DFT results

compound & space group & case & method & remark & result \\
\hline
Cs$_2$HfF$_6$ & P$\bar{3}$m1 & F vacancy & r²SCAN with HSE06 band edges & - & (1+/0) level relative to the valence band maximum 7.21 eV; donor ionization energy (1+/0) 2.36 eV; acceptor ionization energy (0/1-) 8.85 eV; (0/1-) level's depth below the conduction band minimum 0.72 eV \\
Ca$_5$Sn$_2$As$_6$ & Pbam & Ca-on-Sn antisite & HSE & further charges may be stable & (0/2-) level relative to the valence band maximum 0.36 eV; (0/2-) level's depth below the conduction band minimum 0.44 eV \\
SbAs3Se6 & P21/m & Sb vacancy & r²SCAN+rVV10 with HSE06 band edges & - & (1+/3-) level relative to the valence band maximum 0.27 eV; (1+/3-) level's depth below the conduction band minimum 0.67 eV \\
NaBS$_2$ & R$\bar{3}$c & interstitial H & r²SCAN with HSE06 band edges & - & (1+/1-) level relative to the valence band maximum 1.50 eV; (1+/1-) level's depth below the conduction band minimum 1.99 eV \\